r²SCAN run on Mo [Im-3m], F-H pair (F off-centre on a vacant Mo site and interstitial H), 108-site supercell, 2.66 Å apart, sharing 2 host neighbours, F beside 5 Mo, H beside 4 Mo finished: shortest H-Mo interatomic distance = 1.85 Å